First-principles data

PbSe (100) [Fm-3m]/MgRh₂O₄ (100) [Fd-3m] was studied in r²SCAN+rVV10 with HSE06 band edges, where its valence offset (film less substrate) equals 0.86 eV.
CdS (110) [F-43m]/GaAs (110) [F-43m] was studied in r²SCAN+rVV10 with HSE06 band edges, where its valence offset (film less substrate) equals -1.43 eV and its conduction offset (film less substrate) equals -0.62 eV.
Within r²SCAN+rVV10 with HSE06 band edges, Cmcm TlI(111) on I4/mmm Sr4As2O(001) is found to have a valence offset (film less substrate) of -1.19 eV.
Pnma LaYO3(110) on P-3m1 Ba5Ta4O15(0001) was studied in r²SCAN+rVV10 with HSE06 band edges, where its valence offset (film less substrate) equals 0.97 eV and its conduction offset (film less substrate) equals 2.98 eV.
MgTe₂ (110) [Pa-3]/La₂O₃ (0001) [P-3m1] was studied in r²SCAN+rVV10 with HSE06 band edges, where its valence offset (film less substrate) equals 1.76 eV and its conduction offset (film less substrate) equals -1.77 eV.
Within r²SCAN+rVV10 with HSE06 band edges, InSe (0001) [R3m]/PbO (100) [Pbcm] is found to have a valence offset (film less substrate) of -0.05 eV and a conduction offset (film less substrate) of -1.82 eV.
I-42d ZnSiAs2(100) on P-4m2 Ga2AsP(001) [zincblende (100)], fit 4 was studied in r²SCAN+rVV10 with dielectric-dependent hybrid r²SCAN band edges (remark: not checked against measurements), where its valence offset (film less substrate) equals 0.07 eV and its conduction offset (film less substrate) equals 0.00 eV.
Within r²SCAN+rVV10, GaAs (100) [F-43m]/Ga₂AsP (001) [P-4m2] [zincblende (100)], fit 4 (remark: not checked against measurements) is found to have a valence offset (film less substrate) of 0.17 eV and a conduction offset (film less substrate) of -0.30 eV.
Cm ScAl3N4(010) [wurtzite (11-20)] on Immm CsS(011) was studied in r²SCAN+rVV10 with HSE06 band edges, where its valence offset (film less substrate) equals -1.33 eV and its conduction offset (film less substrate) equals 1.01 eV.
Se (10-10) [P3₁21]/BaTiO₃ (11-20) [R3m] was studied in r²SCAN+rVV10 with HSE06 band edges, where its valence offset (film less substrate) equals 1.50 eV and its conduction offset (film less substrate) equals -0.59 eV.
Within r²SCAN+rVV10 with HSE06 band edges, BaMg₂P₂ (0001) [P-3m1]/BaAgSb (0001) [P6₃/mmc] is found to have a valence offset (film less substrate) of -1.74 eV and a conduction offset (film less substrate) of -0.34 eV.
As₂Te₃ (100) [C2/m]/KMgF₃ (100) [Pm-3m] was studied in r²SCAN+rVV10 with HSE06 band edges, where its valence offset (film less substrate) equals 4.31 eV and its conduction offset (film less substrate) equals -4.82 eV.